Relaxed structures from a DFT study of Ga on Si's site at the C core of the basal 90° Shockley partial in SiC (P63mc)

They can include metastable forms and reference structures, such as a clean host or a free molecule. Learned potentials proposed many of the starting structures, and made any amorphous part.

The defect in the dipole's cell (C448GaSi447, charge -1), relaxed in r2SCAN:
896
Lattice="19.5304 -20.1947 -1.4829 17.7455 20.1947 1.5496 0 0 12.3107" pbc="T T T"
C 7.008 -2.984 -0.084
Si 5.334 -2.253 -0.103
C 19.103 -17.97 -0.036
Si 20.903 -17.346 -0.036
C 20.984 -15.451 -0.011
C 15.689 -15.424 -0.016
Si 17.464 -14.801 -0.01
Si 22.779 -14.828 -0.004
C 17.5 -12.908 0.012
C 22.816 -12.921 0.022
Si 15.737 -12.275 0.014
Si 21.043 -12.287 0.02
Si 26.39 -12.312 0.046
C 10.429 -10.417 0.024
C 15.736 -10.397 0.033
C 21.053 -10.391 0.04
Si 13.962 -9.777 0.033
Si 19.273 -9.76 0.04
Si 24.62 -9.747 0.049
C 8.647 -7.955 0.006
Si 10.419 -7.355 0.039
C 31.812 -5.314 0.027
Si 6.935 -4.854 -0.032
Si 28.179 -4.574 0.036
C 33.734 -2.81 -0.008
C 28.17 -2.6 0
Si 31.967 -2.148 -0.024
C 26.399 -10.393 0.052
C 13.941 -7.9 0.052
C 19.251 -7.864 0.06
C 24.616 -7.829 0.065
C 29.973 -7.821 0.051
Si 15.696 -7.258 0.06
Si 21.022 -7.231 0.066
Si 26.399 -7.176 0.066
C 10.41 -5.511 0.063
C 15.646 -5.379 0.084
C 20.969 -5.339 0.087
C 26.384 -5.254 0.08
Si 12.135 -4.812 0.085
Si 17.392 -4.728 0.09
Si 22.738 -4.692 0.095
C 12.081 -2.934 0.134
C 17.283 -2.837 0.113
C 22.623 -2.799 0.125
Si 15.485 -2.219 0.124
Si 20.794 -2.187 0.119
Si 26.226 -2.075 0.132
C 15.282 -0.335 0.139
C 20.581 -0.304 0.138
Si 18.773 0.322 0.128
Si 10.311 -2.394 0.156
Si 13.448 0.27 0.199
Si 24.048 0.369 0.195
C 25.843 -0.219 0.301
C 9.856 -0.597 0.401
C 8.302 -0.57 1.099
C 29.621 -0.194 1.302
C 4.434 -2.877 1.448
Si 7.889 -2.392 1.443
C 2.929 -0.319 1.411
Si 4.763 0.29 1.366
Si 31.411 0.387 1.424
C 4.939 2.183 1.43
Si 6.787 2.761 1.441
Si 18.246 -17.333 1.505
C 23.658 -15.471 1.531
C 18.329 -15.441 1.526
Si 14.834 -14.776 1.527
Si 20.112 -14.813 1.531
C 14.857 -12.894 1.549
Si 7.767 -7.35 1.539
C 7.778 -5.498 1.522
C 30.998 -2.757 1.529
Si 2.713 -2.214 1.45
Si 34.669 -2.184 1.524
Si 29.208 -2.05 1.499
C 34.879 -0.291 1.487
Si 36.684 0.333 1.499
C 31.587 2.275 1.497
Si 33.361 2.882 1.51
Si 28.167 3.021 1.525
C 6.822 4.677 1.495
C 28.179 4.869 1.54
Si 29.949 5.451 1.538
Si 10.43 10.441 1.543
C 15.799 12.311 1.53
C 21.098 12.282 1.534
Si 17.584 12.932 1.527
Si 22.871 12.886 1.535
Si 12.242 12.977 1.528
C 17.643 14.825 1.505
C 22.906 14.761 1.512
Si 14.099 15.486 1.502
Si 19.434 15.452 1.501
C 19.552 17.349 1.469
Si 17.81 17.996 1.469
C 20.152 -12.913 1.555
C 25.489 -12.944 1.577
Si 13.092 -12.271 1.551
Si 18.384 -12.283 1.555
Si 23.715 -12.296 1.567
C 13.088 -10.406 1.568
C 18.389 -10.394 1.575
C 23.726 -10.388 1.583
Si 11.313 -9.806 1.566
Si 16.614 -9.764 1.576
Si 21.943 -9.755 1.583
Si 27.292 -9.745 1.594
C 11.302 -7.947 1.577
C 16.589 -7.876 1.596
C 21.928 -7.85 1.602
C 27.296 -7.815 1.601
Si 13.052 -7.293 1.593
Si 18.352 -7.243 1.602
Si 23.707 -7.209 1.607
Si 29.079 -7.169 1.589
C 13.018 -5.423 1.621
C 18.296 -5.356 1.625
C 23.666 -5.309 1.627
C 29.092 -5.233 1.576
Si 9.541 -4.912 1.603
Si 14.755 -4.754 1.629
Si 20.054 -4.714 1.631
Si 30.924 -4.658 1.563
Si 25.445 -4.644 1.631
C 10.502 2.204 1.627
C 15.94 2.201 1.648
C 21.25 2.229 1.646
C 26.432 2.389 1.638
Si 12.29 2.783 1.638
Si 17.699 2.835 1.639
Si 22.987 2.876 1.645
C 12.249 4.694 1.601
C 17.616 4.726 1.611
C 22.922 4.76 1.61
Si 8.63 5.295 1.561
Si 14.023 5.339 1.602
Si 19.378 5.364 1.607
Si 24.664 5.43 1.596
C 8.636 7.229 1.554
C 13.996 7.248 1.578
C 19.34 7.257 1.583
C 24.643 7.299 1.578
C 29.955 7.32 1.558
Si 12.206 7.868 1.569
Si 17.558 7.879 1.578
Si 22.868 7.893 1.579
Si 28.18 7.921 1.562
C 12.207 9.784 1.55
C 17.55 9.771 1.557
C 22.856 9.764 1.563
Si 15.776 10.409 1.55
Si 21.088 10.396 1.556
Si 26.397 10.38 1.566
C 9.554 -3.088 1.671
C 14.664 -2.874 1.661
C 19.937 -2.822 1.655
C 25.352 -2.745 1.668
Si 12.883 -2.256 1.679
Si 18.127 -2.202 1.655
Si 23.487 -2.156 1.668
C 12.703 -0.411 1.747
C 17.93 -0.317 1.669
C 23.222 -0.279 1.72
Si 16.112 0.306 1.68
Si 21.42 0.338 1.682
Ga 10.736 0.206 1.926
Si 26.624 0.544 1.882
Si 7.515 0.195 2.757
Si 28.833 0.549 2.806
C 5.619 -0.362 2.875
C 19.103 -17.97 3.041
Si 20.903 -17.346 3.041
Si 6.933 -4.855 3.046
C 7.006 -2.987 2.995
Si 5.333 -2.253 2.975
C 32.237 -0.262 2.976
Si 2.074 0.32 2.958
Si 34.036 0.35 3.021
C 7.692 2.103 2.972
C 2.241 2.212 2.981
C 34.205 2.24 3.047
C 29.009 2.395 3.042
Si 4.06 2.823 2.977
Si 30.768 2.944 3.044
Si 5.934 5.33 3.035
C 14.975 14.842 3.045
C 20.287 14.806 3.044
Si 22.07 15.422 3.041
Si 16.778 15.466 3.04
C 16.893 17.364 3.014
C 20.984 -15.451 3.066
C 15.689 -15.424 3.062
Si 17.464 -14.801 3.068
Si 22.779 -14.828 3.073
C 17.5 -12.908 3.09
C 22.815 -12.921 3.1
Si 15.737 -12.275 3.091
Si 21.043 -12.287 3.098
Si 26.389 -12.312 3.124
C 10.429 -10.417 3.101
C 15.736 -10.397 3.111
C 21.053 -10.391 3.118
C 26.399 -10.393 3.13
Si 13.962 -9.777 3.111
Si 19.273 -9.76 3.118
Si 24.62 -9.747 3.127
C 8.647 -7.955 3.084
C 13.941 -7.9 3.129
C 19.251 -7.864 3.138
C 24.616 -7.829 3.142
C 29.973 -7.821 3.129
Si 10.419 -7.355 3.115
Si 15.696 -7.258 3.139
Si 21.022 -7.231 3.144
Si 26.399 -7.176 3.144
C 10.409 -5.511 3.141
C 31.812 -5.314 3.104
Si 28.179 -4.574 3.113
C 33.735 -2.81 3.069
C 28.169 -2.6 3.078
Si 31.967 -2.149 3.054
Si 9.555 2.707 3.125
C 9.523 4.649 3.125
C 14.938 4.713 3.147
C 25.546 4.831 3.136
C 30.813 4.817 3.071
Si 11.321 5.302 3.129
Si 16.709 5.352 3.144
Si 22.03 5.381 3.145
Si 27.301 5.466 3.09
C 11.311 7.229 3.11
C 16.672 7.253 3.12
C 21.996 7.266 3.122
C 27.295 7.325 3.1
Si 9.531 7.869 3.095
Si 14.885 7.875 3.114
Si 20.219 7.882 3.118
Si 25.519 7.912 3.112
C 9.537 9.794 3.083
C 14.883 9.776 3.093
C 20.207 9.766 3.098
C 25.51 9.771 3.106
Si 13.105 10.419 3.087
Si 18.437 10.403 3.092
Si 23.737 10.385 3.099
C 13.126 12.332 3.069
C 18.456 12.299 3.07
C 23.738 12.257 3.08
Si 14.919 12.946 3.065
Si 20.233 12.918 3.068
C 15.646 -5.379 3.165
C 20.969 -5.339 3.166
C 26.384 -5.254 3.158
Si 12.131 -4.807 3.161
Si 17.392 -4.727 3.169
Si 22.738 -4.693 3.173
C 12.072 -2.924 3.208
C 17.283 -2.837 3.194
C 22.623 -2.799 3.203
Si 10.299 -2.39 3.249
Si 15.485 -2.217 3.201
Si 20.794 -2.187 3.197
Si 26.226 -2.075 3.209
C 15.283 -0.333 3.238
C 20.581 -0.304 3.217
Si 18.773 0.322 3.207
C 13.244 2.172 3.192
C 18.607 2.215 3.183
C 23.868 2.26 3.19
Si 15.014 2.816 3.18
Si 20.356 2.85 3.179
Si 25.57 2.97 3.175
C 20.277 4.737 3.151
Si 13.444 0.273 3.259
Si 24.048 0.369 3.273
C 25.843 -0.219 3.378
C 9.825 -0.609 3.625
C 8.277 -0.578 4.218
C 29.621 -0.194 4.38
Si 4.763 0.289 4.441
C 4.433 -2.878 4.527
Si 7.875 -2.406 4.533
Si 2.712 -2.214 4.528
C 2.929 -0.319 4.489
Si 31.411 0.387 4.502
C 4.94 2.182 4.508
Si 6.787 2.763 4.516
C 19.552 17.348 4.547
Si 17.81 17.996 4.547
C 18.005 19.892 4.52
Si 18.246 -17.333 4.583
C 23.657 -15.472 4.609
C 18.329 -15.441 4.603
Si 14.834 -14.776 4.605
Si 20.112 -14.813 4.609
C 14.857 -12.894 4.627
C 20.152 -12.913 4.632
Si 13.092 -12.271 4.628
Si 18.384 -12.283 4.633
Si 23.714 -12.296 4.645
C 13.088 -10.406 4.645
Si 11.313 -9.806 4.643
Si 7.764 -7.354 4.616
C 7.773 -5.504 4.601
Si 30.924 -4.658 4.64
C 30.998 -2.757 4.606
Si 34.669 -2.184 4.601
Si 29.208 -2.05 4.577
C 34.879 -0.291 4.565
Si 36.684 0.333 4.576
C 31.587 2.275 4.575
Si 33.361 2.882 4.588
Si 28.167 3.021 4.602
C 6.821 4.677 4.573
C 28.179 4.869 4.618
Si 8.627 5.295 4.64
Si 29.949 5.451 4.616
C 8.635 7.229 4.635
C 29.955 7.32 4.636
Si 12.204 7.866 4.647
Si 28.18 7.921 4.64
C 12.207 9.782 4.628
C 17.55 9.771 4.635
C 22.855 9.764 4.64
Si 10.43 10.441 4.621
Si 15.776 10.409 4.629
Si 21.088 10.396 4.634
Si 26.397 10.38 4.643
C 15.799 12.311 4.608
C 21.098 12.281 4.612
Si 17.584 12.932 4.605
Si 22.87 12.886 4.613
Si 12.242 12.977 4.606
C 17.643 14.825 4.583
C 22.905 14.76 4.589
Si 14.099 15.486 4.58
Si 19.435 15.452 4.578
C 25.488 -12.944 4.655
C 18.389 -10.394 4.653
C 23.725 -10.388 4.661
Si 16.614 -9.764 4.654
Si 21.943 -9.755 4.661
Si 27.292 -9.745 4.672
C 11.302 -7.947 4.655
C 16.589 -7.876 4.674
C 21.929 -7.85 4.68
C 27.296 -7.816 4.679
Si 13.052 -7.293 4.669
Si 18.352 -7.242 4.68
Si 23.707 -7.209 4.685
Si 29.08 -7.169 4.667
C 13.016 -5.422 4.696
C 18.296 -5.356 4.703
C 23.666 -5.31 4.705
C 29.092 -5.233 4.654
Si 9.537 -4.924 4.683
Si 14.749 -4.749 4.705
Si 20.054 -4.714 4.709
Si 25.445 -4.645 4.708
C 14.65 -2.858 4.737
C 19.937 -2.821 4.734
C 25.353 -2.745 4.746
Si 18.127 -2.201 4.734
Si 23.487 -2.156 4.746
C 10.512 2.092 4.724
C 15.94 2.203 4.727
C 21.251 2.229 4.724
C 26.432 2.39 4.716
Si 12.303 2.766 4.718
Si 17.7 2.837 4.717
Si 22.987 2.876 4.723
C 12.238 4.676 4.679
C 17.616 4.727 4.689
C 22.922 4.76 4.688
Si 14.019 5.331 4.679
Si 19.379 5.364 4.685
Si 24.664 5.431 4.673
C 13.993 7.242 4.655
C 19.34 7.258 4.661
C 24.643 7.3 4.655
Si 17.558 7.879 4.656
Si 22.868 7.893 4.657
C 9.542 -3.107 4.754
Si 12.86 -2.254 4.753
C 12.58 -0.373 4.83
C 17.931 -0.316 4.751
C 23.222 -0.279 4.798
Si 16.116 0.309 4.762
Si 21.42 0.338 4.76
Si 10.696 0.185 4.972
Si 26.625 0.544 4.96
Si 7.485 0.195 5.832
Si 28.833 0.549 5.883
C 5.61 -0.364 5.959
Si 2.073 0.32 6.035
C 7.684 2.101 6.049
C 19.103 -17.97 6.119
Si 20.903 -17.346 6.119
C 20.984 -15.451 6.144
C 15.69 -15.425 6.14
Si 17.464 -14.801 6.146
Si 6.931 -4.859 6.126
C 6.999 -2.991 6.082
C 33.735 -2.81 6.147
Si 5.328 -2.257 6.056
Si 31.967 -2.149 6.131
C 32.237 -0.262 6.054
Si 34.036 0.35 6.098
C 2.241 2.212 6.059
C 34.205 2.24 6.124
C 29.009 2.395 6.119
Si 4.059 2.824 6.053
Si 30.768 2.944 6.121
C 30.813 4.816 6.149
Si 5.933 5.331 6.112
C 13.126 12.331 6.147
C 18.456 12.299 6.147
Si 14.919 12.946 6.143
Si 20.233 12.918 6.146
C 14.975 14.842 6.122
C 20.287 14.806 6.122
Si 22.069 15.421 6.119
Si 16.778 15.466 6.118
C 16.893 17.363 6.091
Si 22.778 -14.828 6.151
C 17.5 -12.908 6.168
C 22.815 -12.921 6.177
Si 15.737 -12.275 6.169
Si 21.043 -12.287 6.176
Si 26.39 -12.314 6.201
C 10.429 -10.418 6.179
C 15.736 -10.397 6.188
C 21.052 -10.391 6.195
C 26.399 -10.394 6.207
Si 13.962 -9.777 6.188
Si 19.273 -9.76 6.196
Si 24.62 -9.747 6.204
C 8.647 -7.955 6.162
C 13.941 -7.9 6.206
C 19.251 -7.864 6.216
C 24.616 -7.829 6.22
C 29.973 -7.821 6.207
Si 10.42 -7.358 6.194
Si 15.695 -7.257 6.215
Si 21.022 -7.231 6.222
Si 26.399 -7.176 6.221
C 10.411 -5.514 6.219
C 15.644 -5.375 6.24
C 20.969 -5.339 6.243
C 26.384 -5.254 6.236
C 31.812 -5.314 6.182
Si 12.134 -4.814 6.239
Si 17.39 -4.726 6.246
Si 28.179 -4.574 6.191
C 28.17 -2.6 6.156
Si 9.547 2.69 6.213
C 9.527 4.63 6.196
C 14.936 4.711 6.225
C 20.277 4.737 6.228
C 25.546 4.831 6.213
Si 11.32 5.295 6.208
Si 16.708 5.352 6.222
Si 22.03 5.381 6.223
Si 27.301 5.466 6.168
C 11.31 7.223 6.187
C 16.671 7.252 6.198
C 21.996 7.266 6.199
C 27.295 7.325 6.177
Si 9.531 7.868 6.173
Si 14.884 7.872 6.191
Si 20.219 7.882 6.196
Si 25.52 7.912 6.19
C 9.537 9.793 6.161
C 14.882 9.774 6.171
C 20.207 9.766 6.176
C 25.51 9.771 6.184
Si 13.105 10.418 6.164
Si 18.437 10.403 6.17
Si 23.736 10.384 6.176
C 23.736 12.254 6.157
Si 22.738 -4.692 6.25
C 12.078 -2.93 6.285
C 17.278 -2.835 6.27
C 22.623 -2.799 6.281
Si 10.309 -2.404 6.309
Si 15.478 -2.217 6.277
Si 20.794 -2.187 6.275
Si 26.226 -2.075 6.287
C 15.258 -0.333 6.306
C 20.582 -0.303 6.295
Si 13.424 0.279 6.346
Si 18.774 0.323 6.286
C 13.246 2.173 6.274
C 18.608 2.215 6.261
C 23.868 2.26 6.268
Si 15.018 2.816 6.259
Si 20.357 2.851 6.257
Si 25.571 2.97 6.252
Si 24.049 0.37 6.35
C 25.844 -0.219 6.456
C 9.886 -0.571 6.626
C 8.297 -0.561 7.271
C 29.621 -0.194 7.457
Si 4.756 0.29 7.522
C 4.43 -2.878 7.606
Si 7.886 -2.395 7.603
Si 2.71 -2.214 7.607
C 2.926 -0.319 7.567
C 34.878 -0.291 7.642
Si 31.411 0.387 7.579
C 4.937 2.183 7.585
Si 6.782 2.765 7.595
C 6.82 4.677 7.65
C 19.551 17.348 7.625
Si 17.81 17.996 7.624
C 18.005 19.891 7.597
Si 18.246 -17.333 7.66
C 23.657 -15.471 7.686
C 18.329 -15.441 7.681
Si 14.834 -14.776 7.682
Si 20.112 -14.813 7.686
C 14.857 -12.895 7.704
C 20.152 -12.913 7.71
C 25.488 -12.943 7.732
Si 13.092 -12.271 7.706
Si 18.384 -12.283 7.711
Si 23.714 -12.295 7.722
C 13.089 -10.407 7.723
C 18.389 -10.394 7.73
C 23.725 -10.388 7.739
Si 11.313 -9.807 7.721
Si 16.613 -9.764 7.731
Si 21.943 -9.755 7.738
Si 27.292 -9.745 7.749
C 11.303 -7.949 7.733
Si 7.767 -7.352 7.695
Si 13.052 -7.295 7.747
Si 29.08 -7.169 7.744
C 7.778 -5.5 7.679
C 29.092 -5.233 7.732
Si 30.924 -4.658 7.718
C 30.998 -2.757 7.684
Si 34.669 -2.184 7.679
Si 29.208 -2.05 7.654
Si 36.683 0.333 7.654
C 31.587 2.275 7.652
Si 33.361 2.882 7.666
Si 28.167 3.021 7.68
C 28.179 4.869 7.696
Si 8.629 5.287 7.716
Si 29.949 5.451 7.693
C 8.636 7.223 7.71
C 13.992 7.241 7.733
C 19.339 7.257 7.738
C 24.643 7.3 7.733
C 29.955 7.319 7.714
Si 12.204 7.864 7.724
Si 17.558 7.879 7.733
Si 22.869 7.893 7.735
Si 28.18 7.921 7.718
C 12.207 9.781 7.705
C 17.55 9.771 7.712
C 22.855 9.764 7.718
Si 10.43 10.441 7.698
Si 15.776 10.408 7.706
Si 21.088 10.396 7.711
Si 26.397 10.379 7.721
C 15.799 12.311 7.685
C 21.097 12.281 7.69
Si 17.584 12.932 7.682
Si 22.87 12.885 7.691
Si 12.242 12.977 7.683
C 17.643 14.824 7.66
C 22.903 14.758 7.668
Si 14.099 15.486 7.658
Si 19.434 15.452 7.656
C 16.588 -7.875 7.751
C 21.929 -7.85 7.757
C 27.296 -7.816 7.756
Si 18.351 -7.242 7.758
Si 23.707 -7.209 7.762
C 13.017 -5.423 7.774
C 18.295 -5.355 7.78
C 23.666 -5.31 7.782
Si 9.541 -4.918 7.758
Si 14.749 -4.75 7.784
Si 20.053 -4.713 7.786
Si 25.446 -4.644 7.786
C 9.554 -3.09 7.823
C 14.65 -2.859 7.815
C 19.935 -2.821 7.81
C 25.353 -2.745 7.823
Si 12.862 -2.257 7.835
Si 18.124 -2.201 7.81
Si 23.488 -2.156 7.824
C 17.923 -0.316 7.824
Si 16.104 0.308 7.837
Si 21.422 0.338 7.837
C 10.51 2.088 7.805
C 15.94 2.202 7.804
C 21.251 2.229 7.801
C 26.432 2.39 7.793
Si 12.303 2.767 7.801
Si 17.7 2.836 7.795
Si 22.988 2.876 7.8
C 12.237 4.674 7.758
C 17.616 4.726 7.766
C 22.922 4.76 7.766
Si 14.02 5.33 7.758
Si 19.379 5.364 7.762
Si 24.664 5.431 7.751
C 12.579 -0.375 7.916
C 23.223 -0.278 7.876
Si 26.625 0.544 8.038
Si 10.702 0.185 8.056
Si 7.491 0.203 8.905
C 5.613 -0.361 9.032
Si 28.833 0.549 8.961
Si 5.331 -2.255 9.132
C 32.237 -0.262 9.132
Si 2.071 0.321 9.114
C 7.684 2.105 9.125
C 2.24 2.213 9.136
Si 4.058 2.825 9.132
C 19.103 -17.97 9.197
Si 20.903 -17.346 9.197
C 20.984 -15.451 9.222
C 15.689 -15.425 9.218
Si 17.464 -14.801 9.223
Si 22.779 -14.828 9.229
C 17.5 -12.908 9.245
Si 15.737 -12.275 9.247
C 8.648 -7.956 9.239
Si 6.934 -4.854 9.202
C 7.006 -2.984 9.153
C 33.735 -2.81 9.224
C 28.17 -2.6 9.234
Si 31.967 -2.149 9.209
Si 34.036 0.35 9.176
C 34.205 2.24 9.202
C 29.009 2.395 9.197
Si 30.768 2.944 9.199
C 30.813 4.816 9.227
Si 5.932 5.331 9.19
Si 27.301 5.466 9.246
Si 9.531 7.869 9.248
C 9.537 9.794 9.237
C 14.882 9.774 9.248
Si 13.105 10.418 9.241
Si 18.437 10.403 9.247
C 13.126 12.331 9.224
C 18.456 12.299 9.225
C 23.738 12.256 9.235
Si 14.919 12.946 9.22
Si 20.233 12.918 9.224
C 14.975 14.842 9.2
C 20.286 14.806 9.2
Si 22.068 15.421 9.198
Si 16.778 15.466 9.195
C 16.893 17.363 9.169
C 22.815 -12.921 9.255
Si 21.043 -12.287 9.253
Si 26.389 -12.312 9.278
C 10.429 -10.418 9.257
C 15.736 -10.397 9.266
C 21.052 -10.391 9.273
C 26.398 -10.392 9.285
Si 13.963 -9.777 9.266
Si 19.273 -9.76 9.273
Si 24.62 -9.747 9.282
C 13.941 -7.9 9.284
C 19.251 -7.864 9.293
C 24.616 -7.829 9.298
C 29.973 -7.821 9.284
Si 10.42 -7.358 9.27
Si 15.695 -7.257 9.293
Si 21.022 -7.231 9.299
Si 26.399 -7.176 9.299
C 10.412 -5.513 9.293
C 15.644 -5.375 9.318
C 20.969 -5.339 9.32
C 26.384 -5.254 9.313
C 31.812 -5.314 9.26
Si 12.136 -4.816 9.318
Si 17.39 -4.727 9.323
Si 22.738 -4.693 9.328
Si 28.179 -4.574 9.269
C 17.278 -2.835 9.347
C 18.608 2.215 9.337
C 23.868 2.26 9.346
Si 9.548 2.691 9.299
Si 15.018 2.816 9.339
Si 20.357 2.851 9.335
Si 25.571 2.97 9.33
C 9.527 4.631 9.273
C 14.936 4.711 9.303
C 20.277 4.737 9.306
C 25.546 4.831 9.291
Si 11.32 5.296 9.288
Si 16.708 5.352 9.3
Si 22.03 5.381 9.3
C 11.31 7.224 9.265
C 16.671 7.252 9.276
C 21.996 7.266 9.277
C 27.295 7.325 9.255
Si 14.884 7.872 9.269
Si 20.219 7.882 9.274
Si 25.52 7.912 9.268
C 20.207 9.766 9.254
C 25.511 9.771 9.262
Si 23.737 10.385 9.254
C 12.082 -2.933 9.365
C 22.623 -2.799 9.357
Si 10.316 -2.406 9.392
Si 15.478 -2.218 9.358
Si 20.794 -2.187 9.352
Si 26.226 -2.075 9.365
C 15.257 -0.333 9.384
C 20.582 -0.304 9.37
Si 13.422 0.277 9.435
Si 18.774 0.322 9.36
Si 24.049 0.37 9.428
C 13.246 2.172 9.353
C 25.844 -0.219 9.534
C 9.895 -0.571 9.685
C 8.302 -0.562 10.333
C 29.621 -0.194 10.535
C 2.926 -0.318 10.643
Si 4.758 0.292 10.599
Si 18.246 -17.333 10.738
C 4.433 -2.877 10.682
Si 7.893 -2.394 10.678
Si 2.712 -2.214 10.684
Si 29.208 -2.05 10.732
C 34.878 -0.291 10.72
Si 36.683 0.333 10.732
Si 31.411 0.387 10.657
C 4.937 2.184 10.662
C 31.587 2.275 10.73
Si 6.783 2.766 10.675
Si 33.361 2.882 10.743
C 6.82 4.679 10.727
C 17.642 14.825 10.738
C 22.906 14.761 10.745
Si 14.099 15.486 10.735
Si 19.434 15.452 10.734
C 19.55 17.348 10.703
Si 17.809 17.996 10.703
C 18.003 19.892 10.675
C 23.658 -15.471 10.764
C 18.329 -15.441 10.759
Si 14.834 -14.776 10.76
Si 20.112 -14.813 10.764
C 14.857 -12.894 10.782
C 20.152 -12.913 10.788
C 25.489 -12.943 10.81
Si 13.092 -12.271 10.784
Si 18.384 -12.283 10.788
Si 23.714 -12.296 10.8
C 13.088 -10.406 10.801
C 18.389 -10.394 10.808
C 23.725 -10.388 10.816
Si 11.313 -9.806 10.799
Si 16.614 -9.764 10.809
Si 21.943 -9.755 10.816
Si 27.291 -9.745 10.827
C 11.302 -7.947 10.81
C 16.589 -7.876 10.828
C 21.929 -7.85 10.835
C 27.296 -7.815 10.834
Si 7.766 -7.352 10.772
Si 13.052 -7.295 10.826
Si 18.352 -7.242 10.835
Si 23.707 -7.209 10.84
Si 29.08 -7.169 10.822
C 7.777 -5.501 10.755
C 29.092 -5.233 10.809
Si 9.541 -4.92 10.833
Si 30.924 -4.658 10.796
C 30.998 -2.757 10.762
Si 34.669 -2.184 10.757
Si 28.167 3.021 10.758
C 12.237 4.674 10.836
C 17.617 4.727 10.843
C 22.922 4.76 10.843
C 28.179 4.869 10.773
Si 8.627 5.297 10.791
Si 14.019 5.33 10.836
Si 19.379 5.364 10.84
Si 24.664 5.431 10.829
Si 29.949 5.451 10.771
C 8.635 7.23 10.785
C 13.992 7.242 10.811
C 19.34 7.258 10.816
C 24.643 7.299 10.811
C 29.955 7.319 10.791
Si 12.204 7.867 10.802
Si 17.558 7.879 10.811
Si 22.869 7.893 10.812
Si 28.18 7.921 10.795
C 12.207 9.782 10.782
C 17.55 9.771 10.79
C 22.856 9.764 10.796
Si 10.43 10.441 10.776
Si 15.776 10.409 10.783
Si 21.088 10.396 10.789
Si 26.397 10.379 10.799
C 15.799 12.311 10.762
C 21.098 12.282 10.767
Si 17.584 12.932 10.76
Si 22.871 12.886 10.769
Si 12.242 12.977 10.761
C 13.018 -5.425 10.853
C 18.296 -5.356 10.857
C 23.666 -5.309 10.86
Si 14.75 -4.75 10.863
Si 20.054 -4.714 10.864
Si 25.445 -4.645 10.864
C 9.556 -3.1 10.895
C 14.651 -2.86 10.894
C 19.937 -2.822 10.887
C 25.353 -2.745 10.901
Si 12.862 -2.256 10.918
Si 18.127 -2.201 10.887
Si 23.487 -2.156 10.901
C 17.931 -0.316 10.898
Si 16.116 0.307 10.91
Si 21.42 0.338 10.914
C 10.506 2.09 10.882
C 15.941 2.202 10.881
C 21.251 2.229 10.879
C 26.432 2.39 10.871
Si 12.3 2.763 10.882
Si 17.7 2.836 10.872
Si 22.987 2.876 10.878
C 12.576 -0.376 10.999
C 23.222 -0.279 10.953
Si 26.625 0.544 11.116
Si 10.679 0.179 11.151
Si 7.499 0.203 11.985
Si 28.833 0.549 12.039
C 5.613 -0.36 12.108
C 32.236 -0.262 12.21
Si 2.074 0.32 12.192
C 7.688 2.108 12.202
C 2.241 2.213 12.214
Si 4.059 2.824 12.21
C 16.893 17.364 12.247
Si 34.036 0.35 12.254
C 34.205 2.24 12.28
C 29.009 2.395 12.275
Si 30.768 2.944 12.277
C 9.523 4.653 12.341
C 30.813 4.817 12.305
Si 5.934 5.331 12.268
Si 27.301 5.466 12.324
C 11.312 7.23 12.342
C 27.295 7.325 12.333
Si 9.531 7.869 12.326
Si 14.885 7.875 12.346
Si 25.519 7.912 12.346
C 9.537 9.795 12.315
C 14.882 9.776 12.325
C 20.207 9.766 12.331
C 25.511 9.771 12.339
Si 13.105 10.419 12.319
Si 18.437 10.403 12.325
Si 23.737 10.385 12.332
C 13.126 12.332 12.302
C 18.456 12.299 12.303
C 23.738 12.256 12.313
Si 14.919 12.946 12.298
Si 20.233 12.918 12.301
C 14.975 14.842 12.278
C 20.287 14.806 12.278
Si 22.07 15.422 12.275
Si 16.778 15.466 12.273
C 13.248 2.171 12.43
C 18.607 2.215 12.415
C 23.868 2.26 12.423
Si 9.554 2.717 12.377
Si 15.015 2.816 12.416
Si 20.356 2.85 12.412
Si 25.57 2.97 12.408
C 14.938 4.713 12.381
C 20.277 4.737 12.384
C 25.546 4.831 12.369
Si 11.321 5.304 12.365
Si 16.709 5.352 12.377
Si 22.03 5.381 12.378
C 16.672 7.253 12.353
C 21.996 7.266 12.355
Si 20.219 7.883 12.352
C 18.005 19.892 13.753
